* TaCo4Ag [F-43m], neutral O interstitial, 24-atom cell, from the pure elements: optB86b-vdW (remark: doubtful: it includes the strain energy of another functional's geometry) formation energy -1.1 eV
* MnNaSi2O6 [C2/c, monoclinic], neutral point defect V_Na, 40-atom supercell, elemental reference states: DFT (PBEsol) formation energy 2.9 eV
* Ba3Se2Po [P-3m1, trigonal]: PET-MAD-S 1.6+D3(BJ) (machine-learned potential) lowest optical phonon at the zone centre (negative if imaginary) 54.68 cm⁻¹
* barium cuprate [P4/mmm, tetragonal]: DFT (PBEsol) elastic constant C33 174.6 GPa, elastic constant C44 54.37 GPa, Poisson's ratio (Hill average) 0.271, longitudinal speed of sound in a polycrystal 5.435 km/s, transverse speed of sound in a polycrystal 3.046 km/s, elastic Debye temperature 412.0 K
* W3GeSi5, (110) film, about 9 Å thick, with Pd for the outermost Ge: DFT (PBEsol) mean distance to the nearest neighbour 2.535 Å, height between the outermost atoms 7.505 Å, distance from a replaced site to the nearest atom of the rest of the film 2.599 Å
* calcium silver tin germanide (CaAg2SnGe) [Cmcm, orthorhombic]: MS-PBEl (remark: doubtful: it includes the strain energy of another functional's geometry) formation energy -0.3 eV/atom
* Ni-Zn-Al compound Ni3ZnAl2 [P4/mmm, tetragonal], (110)-oriented surface, d_slab = 6.1 Å: DFT (PBEsol) surface energy 1.8 J/m2
* ordered LuTa0.5Nb0.5O4 [C2, monoclinic]: DFT (PBEsol) volume 12 Å³/atom
* Co-Ag-Cu compound CoAg3Cu2 [P3m1, trigonal]: DFT (PBEsol) transverse speed of sound in a polycrystal 2.145 km/s, elastic Debye temperature 298.1 K
* Ca6SeTe2S3 [C2, monoclinic]: PET-OMat-S (machine-learned potential) shear modulus (Hill average) 30.51 GPa, Young's modulus (Hill average) 75.18 GPa, highest zone-centre vibration of the computed cell 252.7 cm⁻¹, energy of mixing from Ca6SeTe5 and Ca6SeS5 in the C2/m structure 43.41 meV/atom, Poisson's ratio (Hill average) 0.232, longitudinal speed of sound in a polycrystal 5.044 km/s
* Fr2KNiF6 [I4/mmm]: DFT (r2SCAN) largest spin moment on one atom 0.868 μB
* Zr4InN3 [P63/mmc], neutral N vacancy (site 1 of 2), 48-atom cell, from the pure elements: r2SCAN+SOC formation energy 3.8 eV
* Mo-Ir compound MoIr8 [I4/mmm, tetragonal], (100)-oriented surface, d_slab = 4.1 Å: DFT (r2SCAN) density of states within about 0.2 eV of the Fermi level 1.082 states/eV per atom
* U2SbAsSe2(010) surface [P2_1/m, monoclinic], d_slab = 8.0 Å: MACE-MPA-0 (machine-learned potential) surface energy 0.9 J/m2
* titanium tungsten oxide (TiWO3) [C2/m, monoclinic]: MS0 density of states within about 0.2 eV of the Fermi level 0.555 states/eV per atom
* MoTlOI4 [C2]: rVV10 (remark: not the ground state) formation energy -1.0 eV/atom
* Ti-Ta-Ru-Al compound Ti4TaRu3Al2 [P4mm, tetragonal], (110)-oriented surface, d_slab = 8.5 Å: BEEF-vdW work function 4.5 eV
* Pd7Al3 [C2/m]: DFT (r2SCAN) computed band gap 0.0 eV
* Y-Ni-Ga compound YNiGa [Pnma, orthorhombic], neutral point defect V_Ga, 24-atom supercell: DFT (PBEsol) density of states within about 0.4 eV of the Fermi level 0.705 states/eV per atom
* Re2SSeTe2 [P-1], sheet, 2 layers: HISS ionization potential 5.6 eV
* Co-Al compound Co2Al3 [I4/mmm, tetragonal], neutral point defect V_Co, 25-atom simulation cell, Al-rich chemical potentials: DFT (LDA) (remark: doubtful: it includes the strain energy of another functional's geometry) formation energy -0.3 eV
* MnCd4Se4Te [I-4, tetragonal], point defect As_Te, 1 in every 4 substituted: PBEsol+DMFT largest lasting moment of a d shell in the paramagnet 4.780 μB, largest instantaneous moment of a d shell 4.804 μB
* Pd-Hg compound PdHg [P2_13, cubic]: DFT (PBEsol) formation energy -0.2 eV/atom [observed: PdHg (P4/mmm): formation enthalpy = -11.3 kcal/mol]
* Pd8Si2P(110) surface [C2/m, monoclinic], d_slab = 3.9 Å: DFT (PBEsol) density of states within about 0.2 eV of the Fermi level 0.519 states/eV per atom
* magnesium silver aluminum sulfide (Mg2AgAlS4) [I-42m, tetragonal], (100)-oriented surface, d_slab = 11.3 Å: PBEsol+D3(BJ) computed band gap 1.5 eV
* U-Ni-Al compound UNi2Al3 [Cmmm, orthorhombic], neutral point defect Ni_U, 36-atom supercell: DFT (PBEsol) mean outward shift of the defect site's first shell of neighbours -0.003 Å, largest shift of a host atom 0.088 Å
* Fe-Co-Pt compound FeCo2Pt [P4/mmm, tetragonal]: DFT (PBEsol) density of states within about 0.4 eV of the Fermi level 1.073 states/eV per atom, spin polarisation near the Fermi level -36.58 %, largest spin moment on one atom 2.760 μB
* ordered Cd0.4Hg0.4Zn0.2S(100) surface [I-4m2, tetragonal], d_slab = 6.1 Å: HSEsol electron affinity 4.1 eV
* LaYRu2Zn [Cm], Ti substituting for Y, 1 in 6: DFT (r2SCAN) lattice constant a 9.340 Å, lattice constant b 5.697 Å, lattice constant c 4.303 Å, mean distance from the doped site to its 15 nearest neighbours 3.217 Å, change in volume per atom -1.544 %
* WMn2Ga [Fm-3m]: DFT (PBEsol) density of states within about 0.2 eV of the Fermi level 0.788 states/eV per atom, mean Fermi velocity 2.153 10⁵ m/s, spin polarisation near the Fermi level -66.18 %, largest spin moment on one atom 0.559 μB
* Sc-Hf-Pd-Ga compound ScHfPd4Ga2 [P-6m2, hexagonal]: r2SCAN+SOC density of states within about 0.4 eV of the Fermi level 0.511 states/eV per atom
* ordered TiS0.5Te1.5 [Pm, monoclinic]: r2SCAN+D3(BJ) lattice constant a 6.371 Å, lattice constant b 3.669 Å, lattice constant c 6.549 Å, density 5.539 g/cm³, mean distance to the nearest neighbour 2.585 Å, β of the conventional cell 90.88 °